When a Si–Ti defect pair (SiC–TiSi) in 4H-carborundum (4H polytype, charge +1, spin 1/2, on the quasi-cubic site of C and the quasi-cubic site of Si, about C3v symmetry, nucleus: C with 4 Si at 1.88 to 1.89 Å, 3.31 Å from the atom with the most spin, mean of 3 alike) is calculated with r²SCAN on HSE06 geometries (remark: in a test radical the isotropic part was over 25% off the all-electron value), the isotropic ¹³C hyperfine coupling constant is 9.66 MHz and the ¹³C anisotropic hyperfine parameter b (A∥ = a + 2b) is 3.08 MHz.
We ran PBEsol on HSE06 geometries on a N–O defect pair (NC–OC) in diamond (carbon) (charge 0, spin 1/2, about Cs symmetry, nucleus: C with 3 C at 1.47 to 1.49 Å, with the most spin) and found that its isotropic ¹³C hyperfine coupling constant is 129 MHz, its ¹³C anisotropic hyperfine parameter b (A∥ = a + 2b) is 69.0 MHz and its local spin population from Voronoi analysis is 0.579 electrons.